r2SCAN predicts that Ta₃Mg₅N₈ (R3̄m, #166) has a formation enthalpy of -1.30 eV per atom.
r2SCAN gives Ga₃RuY (Pm3̄m, #221) a formation enthalpy of -0.63 eV per atom.
r2SCAN+U gives TiMnBa₂O₅ (Ima2, #46) a formation enthalpy of -2.96 eV per atom.
r2SCAN predicts that Ni47AuGe16 (I4/mmm) has a formation enthalpy of -0.23 eV per atom.
r2SCAN predicts that LiCa7V8O16 (C2/m) has a formation enthalpy of -2.69 eV per atom.
r2SCAN predicts that RhSrTeO₆ (P312, #149) has a formation enthalpy of -1.62 eV per atom.
r2SCAN predicts that CoPd7 (I4/mmm) has a formation enthalpy of -0.01 eV per atom.
r2SCAN gives KCu2NbSe4 (Ama2) a formation enthalpy of -0.87 eV per atom.
r2SCAN gives AlAg₅Mg₂ (Pbam, #55) a formation enthalpy of -0.14 eV per atom.
r2SCAN gives AlTa₇ (Im3̄m, #229) a formation enthalpy of -0.07 eV per atom.
r2SCAN gives potassium trivanadate (P2₁/m, #11) a formation enthalpy of -2.52 eV per atom.
r2SCAN+rVV10 predicts that AgCd₃(H₂PO₃)₈·4H₂O (P1, #1) has a formation enthalpy of -1.41 eV per atom.
r2SCAN predicts that SrBa₂TeO₆ (Fm3̄m, #225) has a formation enthalpy of -2.55 eV per atom.
r2SCAN predicts that RuIr7 (Fm-3m) has a formation enthalpy of -0.02 eV per atom.
r2SCAN gives ScRbHBP₂O₉ (P1̄, #2) a formation enthalpy of -2.65 eV per atom.
r2SCAN predicts that Ru₂Ca₂O₇ (Fd3̄m, #227) has a formation enthalpy of -1.97 eV per atom.
r2SCAN gives Al32N (P-43m) (no spin) a formation enthalpy of -0.03 eV per atom.
r2SCAN predicts that NaGe3P3 (Pmc21) has a formation enthalpy of -0.22 eV per atom.
r2SCAN gives Na2Cu2ThSe4 (C2/m) a formation enthalpy of -1.22 eV per atom.
r2SCANh gives Ag2GaBS4 (I-4) a formation enthalpy of -0.51 eV per atom.
r2SCANh gives Na₃SbTe₃ (P2₁3, #198) a formation enthalpy of -0.81 eV per atom.
r2SCAN+rVV10 gives Ga₄ZnCdS₈ (P4̄, #81) a formation enthalpy of -0.86 eV per atom.
HSEsol gives Nb₄Cu₁₂Te₁₅S (R3m, #160) a formation enthalpy of -0.42 eV per atom.
r2SCAN gives niobium (Im3̄m, #229) (spin-restricted) a formation enthalpy of 0.00 eV per atom.